DFT results

We ran LDA on RbScS2 (rubidium scandium sulfide) [P63/mmc, No. 194] (keeping the CsScS2 lattice) and found that its theoretical smallest direct gap is 1.947 eV. We ran HSE06 on In2GaAsSb2 [P-4m2, No. 115] and found that its theoretical smallest direct gap is 0.186 eV.